hybrid DFT (HSE06) predicts that a Si dangling bond with two C back-bonds and one N back-bond near the nitridated SiO2/4H-SiC(11-20) interface (0.6 Å into the 4H-SiC from interface 2, total charge +1, reaction: Si-H + H in a bond of the channel → bare Si + H2) (remark: one path at one site in one model; the bonds that change differ from those named; this method missed its lab check) has an energy of the initial state relative to the neutral dangling bond alone, H2 in the gas and a hole at the valence edge of 4H-SiC of -1.46 eV, an energy of the transition state relative to the neutral dangling bond alone, H2 in the gas and a hole at the valence edge of 4H-SiC of -0.51 eV and an energy of the final state relative to the neutral dangling bond alone, H2 in the gas and a hole at the valence edge of 4H-SiC of -1.56 eV.